* Tl4MnPbF12 [R-3m], at 6 GPa: DFT (PBEsol) electron effective mass 7.03 m₀